Calculated properties

LAK on r2SCAN geometries predicts that an O atom (bonded to 2 Ga and 1 Zn; 3.52 Å from the defect) at an O vacancy (charge +2; the missing O was bonded to 4 Zn; nearest metals Zn at 2.3 Å, Zn at 2.5 Å, Zn at 2.7 Å, Zn at 2.7 Å and Ga at 3.3 Å) in a-GaZnO (Ga:Zn = 1:1) (remark: such values missed their lab check; a learned potential made the glass) has a ¹⁷O quadrupolar coupling constant C_Q of 4.82 MHz. PBEsol ΔSCF on r2SCAN geometries gives an added C atom (bonded to 1 Al at 1.89 Å and 4 Mo at 2.01 to 2.34 Å; 0.9 Å outside the electrode's outer plane) at C on O's site (0.9 Å outside the electrode's outer plane) in a stack of amorphous Al2O3 sandwiched between Mo(110) electrodes with 6.2 additional O atoms/nm² (remark: atoms' shifts narrowly missed their lab check; one small model of the interface; the stack has a lower, rebuilt form; includes a wider rearrangement of the stack; atoms move off their sites; the oxide's binding energies are probably too high) a Fermi-level-referenced C 1s binding energy (calibrated with one measured line) of 282.53 eV. ωB97M-V/SMD//B3LYP-D4 predicts that breaking of the Si–O bond in the SiO2 model compound Si(OSiH3)3-OSiH3 by HF combined with H3PO4 under aqueous conditions (3 further explicit waters, etchant at 1 mol/L, its parts already together, associative path) (remark: this method missed its lab check) has an electronic energy ΔE of the prereaction complex referenced to the free reactants of -28.5 kJ mol⁻¹, a ΔE_elec of TS1 (Si–F formation, H transfer) vs. separated reactants of -13.8 kJ mol⁻¹, an electronic energy of formation of the first intermediate (adduct) from the isolated reactants of -19.3 kJ mol⁻¹, a TS2 electronic energy (H transfer, vs. free reactants) of -19.2 kJ mol⁻¹, a ΔE_elec of INT2 (adduct) vs. separated reactants of -31.1 kJ mol⁻¹ and a ΔE_el of the Si–O bond-breaking transition state TS3 vs. separated reactants of -25.7 kJ mol⁻¹. HSE06 predicts that a La–O defect pair (La_{Al}–O_{i}) in corundum (alumina) (charge +2, spin 1, about C1 symmetry, nucleus: Al with 5 O at 1.78 to 2.02 Å, 2.26 Å from the atom with the most spin) has a ²⁷Al C_Q of -8.60 MHz, an electric field gradient asymmetry parameter of 0.71, a spin density integrated over the atom's Voronoi cell of -0.006 electrons, an atomic s spin population ρ_s (PAW sphere) of -0.002 electrons, a spin-up minus spin-down p occupation in the atom's PAW sphere of -0.004 electrons and a d-projected spin magnetization within the atom's PAW sphere of -0.001 electrons. ωB97M-V on a saddle from the learned potential OrbMol-v2 predicts that the oxidative addition PtCl2(CO)(g) + GeH4(g) → PtH(GeH3)Cl2(CO)(g) (remark: not checked against measurements; DFT didn't confirm this saddle) has an electronic energy of the transition structure in step 2 of the 2-step singlet mechanism referenced to the isolated reactants of -105.1 kJ mol⁻¹. r2SCAN ΔSCF on r2SCAN+rVV10 geometries gives a C atom (in C4H12N2Ti; bonded to 3 H and N; one of 4 alike) of the adsorbed product of the step Ti(NMe2)3* → Ti(NMe2)2* + NMe2* (earlier: Ti(NMe2)4 dissociates at its bond to NMe2) on clean (0001) surface of ruthenium (coverage 0.99 per nm²) (remark: not checked against measurements; the product may have lower forms) a core-level C 1s binding-energy shift (relative to C bonded to 3 H and N in gaseous Ti(NMe2)4, a mean over 8 such atoms, after adding the adsorbate-free surface's work function) of -0.38 eV, an initial-state part of the C 1s shift (relative to C bonded to 3 H and N in gaseous Ti(NMe2)4, a mean over 8 such atoms, after adding the adsorbate-free surface's work function) of 1.89 eV and a final-state (screening) part of the C 1s shift (relative to C bonded to 3 H and N in gaseous Ti(NMe2)4, a mean over 8 such atoms, after adding the adsorbate-free surface's work function) of -2.27 eV. DD-r2SCAN predicts that Hf on Ga's site next to a vacancy of Ga in β-Ga2O3 (C2/m) (on the Ga site with 4 O neighbours at a mean 1.84 Å and the Ga site with 4 O neighbours at a mean 1.84 Å, net spin 1 μB at charge -1 and 0 μB at charge -2, in a metastable form at charge -2) (remark: it has rearranged away from the named sites; one charge is never the lowest (negative U); such barriers missed their lab check, and real ones can be far lower) has a classical barrier to electron trapping by the defect in charge state -1, from configuration-coordinate curves of 0.22 eV and a Marcus electron-capture barrier, q = -1 of 0.23 eV. HSE06 predicts that Te on Si's site next to interstitial F in diamond cubic Si (Fd-3m) (charge 0, spin 1/2, about C3v symmetry, nucleus: Si with 4 Si at 2.35 to 2.36 Å, 3.68 Å from the atom with the most spin, mean of 6 alike) (remark: the cell is far too small for this state; sensitive to the k-mesh) has a spin density integrated over the atom's Voronoi cell of 0.012 electrons, an atomic s spin population ρ_s (PAW sphere) of 0.001 electrons, a spin-up minus spin-down p occupation in the atom's PAW sphere of 0.001 electrons and a d-projected spin magnetization within the atom's PAW sphere of 0.001 electrons. r2SCAN+rVV10 gives Zr(NEtMe)4 adsorbed on bare InP(110) (coverage 0.51 per nm², intact) (remark: this method missed its lab check) an adsorption energy (negative if bound) of -2.17 eV. r2SCAN on r2SCAN+rVV10 geometries gives an unsupported w-ZnO(10-10) film (P6_3mc, 6 cation layers) (2×1 cell, bare, doped with 1 Be for Zn per 34 Å² cell, dopants in the middle layers) (remark: not checked against measurements) a solution energy (taking up wurtzite BeO and giving off wurtzite ZnO) of 0.473 eV per Be and an unsigned change in vacuum-level step relative to the undoped film of 0.08 eV. DD-PBE0 predicts that self-trapped holes (a peroxide at charge +2) in amorphous In-Ga-Zn oxide (In:Ga:Zn = 4:2:3) (remark: a learned potential made the glass; not checked against measurements, and a related check on crystals missed) has a standard deviation of the transition level ε(+2/0) over sites at the valence band maximum of 0.17 eV and a site-to-site spread (1σ) in the +2/0 transition level above E_v for sites at the top of the valence band of 0.15 eV. r2SCAN with semicore states predicts that an In atom (bonded to 6 O at 2.07 to 2.53 Å) in amorphous mixed oxide of indium, gallium and zinc in the atomic proportions 3:1:1 (defect-free, quenched sample 6) (remark: such values missed their lab check, which had only other elements; a learned potential made the glass) has a ¹¹⁵In NQCC (C_Q) of -259 MHz. RPBE//rev-vdW-DF2 gives the surface reaction Al(CH3)3(ads) + NiCl2(ads) → Al(CH3)3Cl(ads) + NiCl(ads) on Ni(111) (remark: only an estimate, as no saddle converged) an energy barrier measured from the isolated adsorbed reactants of 0.68 eV. r2SCAN gives diamond (space group Fd-3m) doped with 3.12 at.% substitutional tin on carbon sites (5.5×10²¹ atoms/cm³) (periodic array of neutral dopants, at the undoped r2SCAN lattice, site symmetry -43m) (remark: not checked against measurements) an interatomic distance from Sn averaged over its first nearest neighbors (1NN) of 1.874 Å, a deviation of the tin position from the ideal site of 0.00 Å and an average first-shell distance around the replaced atom in the undoped lattice of 1.541 Å. PBEsol predicts that layered hexagonal GaN co-doped with 8.33 cat% Zn and 8.33 cat% Hf, held flat (clamped to the wurtzite phase's (0001) plane at 0% biaxial strain, one quasi-random Ga40Zn4Hf4N48 cell) (remark: not checked against measurements) has a cell parameter a of 3.224 Å and a cell length c of 5.022 Å. PBEsol ΔSCF on r2SCAN geometries gives C on As's site next to Te on As's site in CuAu-I ordered InGaAs2 (P-4m2) (In and Ga in alternate (001) planes (the real alloy is mostly random), charge 0, atom: Ga with 1 C at 2.00 Å, 2 As at 2.51 Å and 1 Te at 2.85 Å, 2.0 Å from the defect) (remark: such values missed their lab check, which had only other elements; one k-point can split like atoms by about 0.3 eV) a Ga 2p binding energy shift with respect to the pristine bulk of 0.07 eV. r2SCAN+rVV10 gives an S-vacancy–2H complex near the interface of an amorphous HfO2 overlayer on monolayer WS2 (1.5 Å into the monolayer WS2 from interface 1) (remark: one site in one model; one charge is only metastable; the same calculation in HSE06 missed its lab check) a -1/-2 transition energy above the valence-band top of single-layer WS2 of 2.03 eV. r2SCAN ΔSCF on r2SCAN+rVV10 geometries predicts that a C atom (in C4CoO4; bonded to O and Co, and to Co and Si of the surface) of reacted Co2(CO)8 (split into 2 × C4CoO4 (on Co and Si)) on clean CoSi2(111) surface with Si–Co–Si trilayer termination (coverage 0.91 per nm²) (remark: not checked against measurements; other products may be lower) has a core-level C 1s binding-energy shift (relative to C bonded to O and Co in gaseous Co2(CO)8, a mean over 6 such atoms, after adding the adsorbate-free surface's work function) of -3.03 eV, an initial-state part of the C 1s shift (relative to C bonded to O and Co in gaseous Co2(CO)8, a mean over 6 such atoms, after adding the adsorbate-free surface's work function) of 0.42 eV and a final-state (screening) part of the C 1s shift (relative to C bonded to O and Co in gaseous Co2(CO)8, a mean over 6 such atoms, after adding the adsorbate-free surface's work function) of -3.45 eV. transition-state theory on r2SCAN+rVV10 predicts that the reaction Ge-H* + SiH2Cl2 → Ge-SiH2Cl* + HCl (ligand exchange on a hydrogen-ended surface) on Ge(100)-(2×1), with one H on each dimer atom (1.28 nm² cell) (remark: not checked against measurements) has a log₁₀ of the rate of crossing the barrier from the gas, per free site, in s⁻¹, at p = 1 Torr and T = 100 °C of -16.8, a log₁₀ of the rate of crossing the barrier from the gas, per free site, in s⁻¹, at p = 1 Torr and T = 200 °C of -12.8, a log₁₀ of the rate of crossing the barrier from the gas, per free site, in s⁻¹, at p = 1 Torr and T = 300 °C of -10.2, a log₁₀ of the rate of crossing the barrier from the gas, per free site, in s⁻¹, at p = 1 Torr and T = 400 °C of -8.3, a common logarithm of the rate constant in s⁻¹ for the adsorbed reactant to cross the barrier at 100 °C of -8.9 and a common logarithm of the rate constant in s⁻¹ for the adsorbed reactant to cross the barrier at 200 °C of -4.3. r2SCAN gives La impurity at the coincidence interface of (111)-oriented Cu and (0001)-oriented Ru (one solute atom per 0.72 nm², matched at 13:12 surface cells, rotated by 16.1°, Ru strained by -2.7% and -2.7%) (remark: not checked against measurements; an idealized interface, with no sites tried inside the Ru) an E_seg at the most favorable segregation site, relative to a substitutional site in bulk Cu (negative if bound) of -1.19 eV. optB88-vdW//rev-vdW-DF2 gives SiH4* → SiH3* + H* on Ni/Si-terminated NiSi(111) with 0.6 iPr-dad per nm² (1.54 nm² cell, iPr-dad: 1,4-diisopropyl-1,4-diazabutadiene) (remark: the same calculation in rev-vdW-DF2 missed its lab check on clean surfaces' barriers; the clean surface's cell may differ in width; the clean surface's value is doubtful; it binds differently on the clean surface) a transition-state energy relative to that on the clean surface, both referenced to the gas phase of 0.06 eV. harmonic transition-state theory on RPBE//rev-vdW-DF2 gives the H-elimination step cyclo[C(CHCH)CH(O)CHCHCH]* → cyclo[C(CHC)CH(O)CHCHCH]* + H* on an Rh(100) slab a log10 k_f(200 °C) in s⁻¹ of 7.3, a log10 k_f(300 °C) in s⁻¹ of 8.3, a log10 k_f(400 °C) in s⁻¹ of 9.1 and a 300 °C reverse rate constant per site at unit coverages, log10(k/s⁻¹) of 7.3. DD-RSH-CAM predicts that an Y atom occupying a Zr lattice site in m-zirconia (remark: this method missed its lab check) has a (+1/-1) CTL above the VBM of 1.59 eV and a (+1/-1) CTL below the CBM of 4.74 eV. ωB97X-D3(BJ) gives an intermediate of the gas-phase abstraction MoO2Br2 + GeH3 → MoO2Br + GeH3Br (doublet, with both the old and the new bonds, off the path) an entropy change from the isolated reactants at 298 K and 1 bar of -133.3 J/(mol K), a total Hirshfeld charge of the reactant 1 fragment of -0.31 e and a total spin population on the atoms of the first reactant of 0.98. HSE06 predicts that O-deficient site (V_O) with added N close to the a-HfO2/a-In3GaZn2O8 interface (2.9 Å into the amorphous In3GaZn2O8 from interface 1) (remark: one site in one model; includes a wider rearrangement of the stack; its depth differs with its charge; this method missed its lab check) has a (+4/+3) charge transition level above the a-In3GaZn2O8 VBM of 1.25 eV. PBEsol on r2SCAN+rVV10 geometries gives ferroelectric orthorhombic (Pca2_1) Hf0.5Zr0.5O2(111) sandwiched between short-circuited Ir(111) electrodes (6 cation planes thick, ordered alloy, fcc Ir strained to fit the film, abrupt single-domain model, polarization counted from cubic fluorite, with 1 O added for each outermost cation at its top interface) (remark: not checked against measurements; such voltages were far off in lab checks, mostly with the wrong sign) a V_built-in (top-electrode minus bottom-electrode electron barrier, zero electric displacement) of 0.80 V. r2SCAN+rVV10 gives monoclinic Hf0.5Zr0.5O2 of space group P21/c doped with Al at a 6.25% cation-site fraction and Cl at a 3.12% anion-site fraction (stress-free, one quasi-random Hf15Zr15Al2O62Cl2 cell) an effective CN of O of 3.3, a mean bond distance of O to its bonded neighbours of 2.115 Å, an effective CN of Cl of 2.8 and a mean bond distance of Cl to its bonded neighbours of 2.392 Å. binary-encounter-Bethe (BEB) theory on G0W0 levels//ωB97X-D3(BJ) gives gaseous In(NCO) (name: (isocyanato)indium) (remark: not checked against measurements) a k_iz (Maxwellian, T_e = 2 eV) of 2.7e-16 m³/s, a k_iz (Maxwellian, T_e = 3 eV) of 2.1e-15 m³/s, a k_iz (Maxwellian, T_e = 5 eV) of 1.2e-14 m³/s and a k_iz (Maxwellian, T_e = 10 eV) of 6.2e-14 m³/s. r2SCAN+rVV10 predicts that the ligand transfer F* + AlCl(CH3)2 → CH3* + AlFCl(CH3), which hands CH3 to a top Hf atom (originally bonded to 5 F and 1 O) on amorphous HfO2 with 6.7 F per nm² (1.19 nm² cell) (remark: not checked against measurements; one patch of a glass that a learned potential made; the surface is metastable, as it has a lower form) has an energy of the deepest well located, relative to the separated reactants of -2.20 eV and a ΔE_reaction, most strongly bound state found to noninteracting products of 2.53 eV. harmonic transition-state theory on r2SCAN+rVV10//rev-vdW-DF2 predicts that the reaction SiHCl3* → SiCl3* + H* on Si-terminated NbSi2(10-12) precovered with 16.3 F per nm² (1.53 nm² cell) (remark: the same calculation in rev-vdW-DF2 missed its lab check on clean surfaces' barriers; the surface itself rearranges; the layer has a lower arrangement that the search missed; the barrier may be too high, as the path starts above the reactants' lowest state; the layer rearranges into a higher form than its reference, and a lower one may exist; may include a further rebuilding of the surface; may be too fast, as any rise to the separated fragments isn't counted) has a log10 k_f(200 °C) in s⁻¹ of -24.7, a log10 k_f(300 °C) in s⁻¹ of -18.3 and a log10 k_f(400 °C) in s⁻¹ of -13.9. r2SCAN+rVV10 gives an Ag atom occupying a Zn lattice site in ordered Mg0.5Zn0.5Se (P-4m2, tetragonal) (an ordered alloy) a closest silver–selenium distance, charge state 0 of 2.59 Å, a magnitude of the Ag displacement from its lattice site for defect charge 0 of 0.03 Å, a closest silver–selenium distance, charge state -1 of 2.63 Å and a magnitude of the Ag displacement from its lattice site for defect charge -1 of 0.02 Å. r2SCAN predicts that vacancy-assisted diffusion of substitutional P on N sites in theta-tantalum nitride (P-6m2, hexagonal) (path: the lowest for long-range travel within one plane) (remark: a doubtful electronic state; not checked against measurements) has a migration energy barrier of 5.09 eV.